FeHf5S6 (space group P-31m) by DFT-PBEsol (remark: not the ground state; doubtful: the cell and its end members may not have kept one structure) -> alloy formation enthalpy from the P63/mmc parent compounds HfS and FeS 52.16 meV atom⁻¹